Computed values

According to r2SCAN, Nd₃GdAl₄O₁₂ (Pm) (remark: 4f moments left out; the magnetic order is undecided) has a net magnetization of 0.35 μB/atom.

According to r2SCAN, CeHgV₂O₈ (I4̄m2) (remark: the magnetic order is undecided) has a net magnetization of 0.00 μB/atom.

According to r2SCAN, LaPdIn2 (Cmcm) has a net magnetization of 0.00 μB/atom.

At the HSE06 level, KLiMgSe₂ (I4̄m2) shows a net magnetization of 0.00 μB/atom.